First-principles data

1. orthorhombic ZrSc2N3 (Immm), -0.5% uniaxial strain along [010]: HSE mean density of states in a window of roughly ±0.2 eV centred on EF 0.157 states/eV per atom, E(ε) − E(0) 0.409 meV atom⁻¹, tension-positive uniaxial stress -2.294 GPa
2. rhombohedral NiCo3Si4 (R3): HSEsol mean density of states in a window of roughly ±0.2 eV centred on EF 0.277 states/eV per atom